{"formula": "BaFe2PAs (100) surface", "sg": "I4mm, no. 107", "case": "3.8-Å-thick slab", "xc": "WC", "remark": "doubtful: it includes the strain energy of another functional's geometry", "γ_surf [J m⁻²]": 1.60}
{"formula": "tetragonal lead titanate", "case": "neutral Ti self-interstitial, 30-atom host supercell", "xc": "DFT (PBE)", "largest displacement of a host atom [Å]": 0.932}